{"compound": "Ga2In4S3Se3", "system": "2D form", "method": "PBE+D3", "valence band maximum below the vacuum level [eV]": 5.88}
{"compound": "Ta", "space_group": "Im-3m", "system": "(110) surface, 9.3 Å film", "method": "LDA", "DOS within ~0.2 eV of E_F [states/eV per atom]": 1.285}
{"compound": "AlNbO4 (010) surface", "space_group": "Pbcn", "system": "11.3 Å film", "method": "r2SCAN", "computed E_gap [eV]": 3.18}
{"compound": "CaMgS2", "space_group": "R-3m", "system": "Cu dopant on a Mg site (CuMg), 1 in 7", "method": "PBE", "computed widest DOS gap near the Fermi level E_F [eV]": 2.451, "computed energy gap between occupied and unoccupied states [eV]": 0.000}
{"compound": "AsF6Na (001) surface", "space_group": "Fm-3m", "system": "8.1 Å film", "method": "PBEsol+D3", "CBM depth below vacuum [eV]": 4.95}
{"compound": "CoNiSi4 (101) surface", "space_group": "P4/mmm", "system": "12.3 Å film", "method": "PBE", "remark": "doubtful: it includes the strain energy of another functional's geometry", "γ_surf [J/m²]": 1.30}
{"compound": "ilmenite NiO3Ti (0001) surface", "system": "9.2 Å film", "method": "PBE", "γ_surf [J/m²]": 0.74}
{"compound": "ordered Hf0.75Zr0.25O2", "space_group": "I-42m", "method": "mBJ", "computed E_gap [eV]": 5.62}
{"compound": "Ba2SnPbTi4O12", "space_group": "Amm2", "method": "SevenNet-l3i5 (machine-learned potential)", "atomic volume [A^3/atom]": 14.8}
{"compound": "SiO2", "space_group": "I41/amd", "observed": "SiO2 (phase not stated): band gap 9.0 eV (300 K)", "method": "HSE06", "computed E_gap [eV]": 8.15}
{"compound": "TaMo", "space_group": "Cmmm", "system": "(010) surface, 11.6 Å film", "method": "PBEsol", "remark": "doubtful: it includes the strain energy of another functional's geometry", "γ_surf [J/m²]": 2.81}
{"compound": "B2 MnPd", "space_group": "Pm-3m", "method": "r2SCAN", "remark": "not the ground state", "net magnetization [μ_B/atom]": 2.27}